Simulation summary

Hg2CdTeSe2 (Cmc2_1) by HSE06 with spin-orbit coupling => HSE06-calculated overall uniaxial share of spin polarisation at the valence band edge 55 %, spin splitting at the bottom of the conduction band with the HSE06 hybrid functional 9 meV, HSE06 linear spin-splitting constant α_CBM 1.14 eV Å, HSE06 Rashba fraction of the CBM spin texture 100 %, single-axis share of the spin texture at the conduction band minimum in HSE06 57 %, overall uniaxial spin fraction at the conduction band minimum in HSE06 57 %
CuZn2GaTe4 (I-42m) by HSE06 with spin-orbit coupling => HSE06-calculated overall uniaxial share of spin polarisation at the valence band edge 51 %, spin splitting at the bottom of the conduction band with the HSE06 hybrid functional 0.000 meV, HSE06 linear spin-splitting constant α_CBM 0.28 eV Å, HSE06 Rashba fraction of the CBM spin texture 52 %, single-axis share of the spin texture at the conduction band minimum in HSE06 100 %, overall uniaxial spin fraction at the conduction band minimum in HSE06 50 %